First-principles data

DFT-PBEsol predicts that ordered Mg<sub>0.75</sub>Zn<sub>0.25</sub>O (C2/m) (-1.5% biaxial strain in the (100) plane) (remark: without LO-TO splitting) has a highest optical phonon frequency at Γ of 565 cm-1.
DFT-r2SCAN predicts that Ba<sub>3</sub>As<sub>2</sub>O<sub>8</sub> (R-3m) (remark: without LO-TO splitting) has a highest optical phonon frequency at Γ of 837 cm-1.
DFT-r2SCAN gives Ga<sub>2</sub>AlCu<sub>3</sub>O<sub>6</sub> (C2/m) (remark: without LO-TO splitting) a highest optical phonon frequency at Γ of 744 cm-1.
PET-OMat-S+D3(BJ) (machine-learned potential) gives CH<sub>4</sub> (methane) (I-43m) (at 2 GPa) (remark: without LO-TO splitting) a highest optical phonon frequency at Γ of 3116 cm-1.
MACE-MPA-0 (machine-learned potential) predicts that Y2ScInO (P4/mmm) (remark: without LO-TO splitting) has a highest optical phonon frequency at Γ of 335 cm-1.
DFT-PBEsol gives Ti2WC2Si (P-6m2) (remark: without LO-TO splitting) a highest optical phonon frequency at Γ of 679 cm-1.
DFT-r2SCAN gives Ba2ZnH6 (P-3m1) (remark: without LO-TO splitting) a highest optical phonon frequency at Γ of 1226 cm-1.
DFT-PBEsol predicts that orthorhombic palladium monosilicide (-3.6% biaxial strain in the (100) plane) (remark: without LO-TO splitting) has a highest optical phonon frequency at Γ of 397 cm-1.
PET-OMat-S (machine-learned potential) gives BeZnSnPbBi4 (I-4) (remark: without LO-TO splitting) a highest optical phonon frequency at Γ of 416 cm-1.
DFT-PBEsol gives In<sub>2</sub>Sc<sub>2</sub>YN<sub>5</sub> (Cm) (+3% biaxial strain in the (001) plane) (remark: without LO-TO splitting) a highest optical phonon frequency at Γ of 598 cm-1.
DFT-r2SCAN gives Lu<sub>2</sub>Ti<sub>2</sub>O<sub>7</sub> (lutetium dititanate) (C2/m) (+1.5% uniaxial strain along [001]) (remark: without LO-TO splitting) a highest optical phonon frequency at Γ of 852 cm-1.
DFT-r2SCAN predicts that PbSi4O9 (C2) (remark: without LO-TO splitting) has a highest optical phonon frequency at Γ of 1065 cm-1.